{"compound": "CaZn2(AsO4)2·4H2O", "space_group": "Pc", "method": "r2SCAN with spin–orbit coupling", "VB spin splitting [meV]": 0.00, "conduction-band spin splitting [meV]": 0.00}